When Cd3O2F2 (P21/c) is calculated with r2SCAN meta-GGA, the conduction-band effective mass at 2° from the a axis is 0.25 m_e, the m_e* along b is 0.29 m_e and the effective mass of electrons at an angle of 2° to the normal of the ab plane is 0.32 m_e.
We ran r2SCAN meta-GGA on Na3BS3 (C2/c, #15) and found that its mean atoms-in-molecules (AIM) charge on Na is 0.86 e, its mean atoms-in-molecules (AIM) charge on B is 1.68 e and its mean atoms-in-molecules (AIM) charge on S is -1.42 e.
When LaFe5As3 (Cmcm) is calculated with r2SCAN meta-GGA, the volume is 16.1 Å3/atom.
We ran r2SCAN+rVV10 on Sr2BiSbSe5 (Cmc21, #36) and found that its minimum antimony–selenium bond distance d_min is 2.69 Å, its minimum bismuth–selenium bond distance d_min is 2.85 Å and its minimum strontium–selenium bond distance d_min is 3.09 Å.
We ran r2SCAN+rVV10 on ordered NaIn0.5Al0.5Te2 (I-4, #82) and found that its electron effective mass m_n* (density of states) is 0.29 m_e, its effective density of states at the conduction band edge at 300 K is 3.9e+18 per cm³, its energy of the next conduction band above the lowest one is 0.72 eV, its valence-band hole effective mass is 0.67 m_e, its hole DOS effective mass is 0.67 m_e and its effective valence band density of states (300 K) is 1.4e+19 per cm³.
We ran r2SCAN meta-GGA on U2AsN2 (P-3m1, #164) and found that its mean atoms-in-molecules (AIM) charge on U is 2.14 e, its mean atoms-in-molecules (AIM) charge on As is -1.22 e and its mean atoms-in-molecules (AIM) charge on N is -1.53 e.
When WMo2Ru5 (Fmm2, #42) is calculated with r2SCAN meta-GGA, the mean atoms-in-molecules (AIM) charge on W is 0.79 e, the mean atoms-in-molecules (AIM) charge on Mo is 0.68 e and the mean atoms-in-molecules (AIM) charge on Ru is -0.43 e.
When Li2BaSe2 (I4/mmm, #139) is calculated with r2SCAN meta-GGA, the volume is 23.1 Å3/atom.